Simulation summary

Crystal & Space group & System & Theory & Remark & Result & experimental value \\
\hline
triclinic Hf4 O11 Zr2 & #2 & - & r2SCAN meta-GGA & - & formation energy -3.62 eV per atom & - \\
P-4m2 InGaAs2(100) [zincblende (110)] on I-42d ZnSnAs2(110) & - & - & r²SCAN+rVV10 with HSE06 band edges & - & valence offset (film less substrate) 0.0139 eV; conduction offset (film less substrate) -0.0704 eV & - \\
a-ZrO$_{2}$/La$_{3}$Pt interface & - & - & r²SCAN with HSE06 band edges & a learned potential made the glass; doubtful & hole barrier 4.37 eV & - \\
monoclinic Bi1 Ga1 Hf2 O8 & #3 & - & r2SCAN meta-GGA & - & electronic permittivity by r2SCAN 4.88 & - \\
LaOCl(001) on ThOS(001) & - & - & r²SCAN+rVV10 & - & work of separation 0.914 J/m²; shortest distance across 3.03 Å; interface dipole -0.220 eV & - \\
rhombohedral C2 Ta2 Zr1 & #166 & (01$\bar{1}$8) surface & r2SCAN meta-GGA & - & surface energy 2.60 J/m² & - \\
orthorhombic Mg2 S2 Se1 Zn1 & #36 & - & derived from HSE06 and from an estimate of the branch point (r²SCAN) & - & shifted height of the branch point above the conduction-band bottom -1.560 eV & - \\
In$_{0.5}$Al$_{0.3125}$Ga$_{0.1875}$As/In$_{0.1875}$Ga$_{0.8125}$As$_{0.1875}$Sb$_{0.8125}$ heterojunction grown on InP(001) & - & - & HSE06 + spin-orbit coupling & - & electron barrier from the first layer into the second 0.294 eV; hole barrier from the first layer into the second -0.969 eV; computed first layer's gap 1.11 eV; computed second layer's gap 0.438 eV & - \\
4H-SiC channel with an a-LaYO$_{3}$ dielectric & - & - & r²SCAN with hybrid band edges & a learned potential made the glass; this method failed a lab check: barrier for electrons & electron barrier -0.0420 eV & - \\
zinc-blende ZnS & F-43m & - & QSGW with the vertex & - & band gap by QSGW with the vertex 3.93 eV; least direct gap by QSGW with the vertex 3.93 eV & band gap = 3.54 eV (zincblende, 300 K, direct), band gap = 3.6 eV (sphalerite, at Γ) \\
Rb$_{2}$Se(110)/CsPbCl$_{3}$(110) heterointerface & - & - & r²SCAN+rVV10 with HSE06 band edges & - & valence offset (film less substrate) 0.178 eV; conduction offset (film less substrate) 1.26 eV & - \\
Fm-3m Ag(100) on P63mc BeO(11-20), fit 2 & - & - & r²SCAN+rVV10 & this method failed a lab check: work of separation & work of separation 0.498 J/m² & - \\
Cmcm CrB(010) on F-43m BeS(110) & - & - & r²SCAN+rVV10 & - & shortest distance across 1.96 Å; interface dipole -0.430 eV & - \\
tetragonal Fe3 Mn2 Si1 & #99 & - & r2SCAN meta-GGA & the magnetic order is undecided & net magnetic moment 1.13 μB per atom & - \\
tetragonal Al1 O6 Pt1 Sb1 & #102 & - & r2SCAN meta-GGA & - & net magnetic moment 0.00 μB per atom & - \\
monolayer Bi$_{2}$Te$_{3}$ contacted by NbSe$_{2}$ & - & - & r²SCAN+rVV10 & - & unrelaxed work of separation 0.279 J/m²; spacing 3.38 Å; work function of the contact 5.80 eV; change of vacuum level on adding the sheet -0.415 eV & - \\
monoclinic B4 C1 & #5 & - & r2SCAN meta-GGA & - & electronic permittivity by r2SCAN 6.81 & - \\
Cr(110)/La$_{2}$SiO$_{5}$($\bar{1}$01) (X1 oxyorthosilicate type) stack & - & - & r²SCAN+rVV10 & - & spacing 1.47 Å & - \\
PtIn$_{2}$(110) on SrSe(100) & - & - & r²SCAN+rVV10 & - & shortest distance across 2.92 Å; interface dipole 1.54 eV & - \\
Pnma TiSi(210) on P42/mnm SnO2(100) & - & - & r²SCAN+rVV10 with HSE06 band edges & this method failed a lab check: a barrier's change between two metals on one substrate & electron barrier -0.423 eV; hole barrier 3.28 eV & - \\
Al(110) on CaI$_{2}$(0001) & - & - & r²SCAN+rVV10 & - & shortest distance across 3.89 Å; interface dipole 0.293 eV & - \\
hexagonal MoTe$_{2}$(0001) on Si(111) & - & - & r²SCAN+rVV10 & - & shortest distance across 2.82 Å & - \\
ZrSe$_{2}$(0001)/MgTe(10$\bar{1}$0) heterointerface & - & - & r²SCAN+rVV10 with HSE06 band edges & - & valence offset (film less substrate) -0.195 eV; conduction offset (film less substrate) -2.46 eV & - \\
hexagonal Cu3 Si1 & #194 & - & r2SCAN meta-GGA & - & net magnetic moment 0.00 μB per atom & - \\